First-principles data

At the r2SCAN+U+rVV10 level, KLiFeCl₄ in P2₁ shows an average QTAIM atomic volume of K of 22.0 Å^3, an average QTAIM atomic volume of Li of 3.5 Å^3, an average QTAIM atomic volume of Fe of 11.0 Å^3 and an average QTAIM atomic volume of Cl of 30.1 Å^3.